## Ru [P63/mmc], Cl on Ru's site
r2SCAN + defect scattering theory results
orientationally averaged specific residual resistivity (dilute limit): 9.51 μΩ cm per at.%
Δρ_0,a/c in the dilute limit: 10.4 μΩ cm per at.%
Δρ_0,c per at.% in the dilute limit: 7.62 μΩ cm per at.%

## N on O's site in amorphous In-Ga-Zn oxide (In:Ga:Zn = 1:3:2), charge 0, with N bonded to Ga at 1.89 Å, Ga at 1.89 Å, In at 2.20 Å
DFT (r2SCAN) results
remark: a learned potential made the glass
Bader effective charge of that N: -1.24 e

## H2O/β-Si3N4(0001) with 6.0 Cl nm⁻² and 6.0 NH nm⁻², adsorbed without dissociation, 0.67/nm²
RPA+rSE@PBEsol//r2SCAN+rVV10 results
remark: not checked against measurements; at best metastable, as a reacted form is lower in r2SCAN+rVV10
binding energy to the surface (negative if bound): -0.16 eV

## W2N [I41/amd], Ti on W's site
DFT (r2SCAN) results
Bader charge on Ti: 1.45 e
Ti magnetic moment: 0.0 Bohr magnetons
Ω_rel: -0.1 Å3
nearest Ti–N separation: 2.08 Å